Simulation summary

Crystal	Space group	System	Theory	Remark	E_f [eV]
AuSn3Te4	R3m, No. 160	neutral interstitial C atom, 32-atom supercell, referenced to the pure elements	r2SCAN+SOC	doubtful: it includes the strain energy of another functional's geometry	4.13
Ti2VGe6	C222, No. 21	neutral Ti vacancy defect, 36-atom supercell, referenced to the pure elements	HSE06	doubtful: it includes the strain energy of another functional's geometry	3.38